orthorhombic Ga2B4N3P3 (Amm2, #38) by PBE+D3(BJ) -> formation energy -0.06 eV/atom
orthorhombic PtTiSiGe (Pmc21, #26), under biaxial strain of +4.5% in the (001) plane, other dimensions fixed by r2SCAN -> mean distance to the nearest neighbour 2.539 Å, shortest distance from Pt to its first shell of neighbours 2.443 Å
monoclinic Ti3TaSi4 (Pm, #6) by LDA -> volume 14.3 Å³/atom
monoclinic CuAuHf4 (C2/m, #12) by PBE -> shortest distance from Cu to its first shell of neighbours 2.890 Å, longest distance from Cu to its first shell of neighbours 3.219 Å